At the GGA-PBEsol level, CdY2La (P4/mmm) shows a density of states within about 0.2 eV of the Fermi energy of 1.378 states/eV per atom, an average electron speed at the Fermi level of 2.511 10⁵ m/s, a Hill-averaged shear modulus G_H of 21.12 GPa, a Hill-averaged Young's modulus of 53.70 GPa, a c11 of 70.13 GPa and a c12 of 20.16 GPa.

At the r2SCAN meta-GGA level, W3TaC2N2 (P3m1) shows a computed E_g of 0.00 eV.

At the HSE06 hybrid DFT level, Ni5V (C2/m) shows a bulk modulus B_0 of 228 GPa.

According to r2SCAN meta-GGA, Sc3Cd3P3SeS2 (Cm) has a formation energy of -1.03 eV atom⁻¹.

According to GGA-PBEsol, ScAgIn2 (Fm-3m) has a bulk modulus B_0 of 70 GPa.

According to optB88-vdW, Ga2In2S3Se (R3m) ((0001) in-plane biaxial strain of +2%) has a volume of 26.3 A^3/atom.

At the r2SCAN meta-GGA level, GaLiAg2F6 (Fm-3m) (cell parameters taken from K2LiGaF6) shows a static relative permittivity of 28.6.

At the SevenNet-l3i5 (machine-learned potential) level, Sn5SSe3Te (R3m) shows a volume of 28.5 A^3/atom.

At the GGA-PBEsol level, GaAuMgSe3 (Cm) shows a formation energy of -0.57 eV atom⁻¹.

At the HSE06 hybrid DFT level, InScK2O4 (P2/m) shows a computed E_g of 4.50 eV.

At the GGA-PBEsol level, GaLuO3 (R32) shows a bulk modulus B_0 of 183 GPa.

According to GGA-PBEsol, GaIr2Y2 (Immm) (remark: without LO-TO splitting) has a top zone-centre optical mode of 234 cm-1.

According to r²SCAN+rVV10, Fe3VZr2 (R-3m) (remark: doubtful) has a formation energy of -0.16 eV atom⁻¹.

According to vdW-DF3-opt1, AgSr2 (I4/mcm) has a density of states within about 0.2 eV of the Fermi energy of 0.851 states/eV per atom.

According to r2SCAN meta-GGA, AlRhRuNb (I-4m2) has a formation energy of -0.71 eV atom⁻¹.

According to r2SCAN meta-GGA, AlOsCl6 (R-3m) (remark: not the ground state) has a volume of 32.8 A^3/atom.